[MS2] AlIn2GaAs4 (P-42m): calculated largest Eg near the Fermi energy = 0.678 eV, calculated occupied-unoccupied gap = 0.678 eV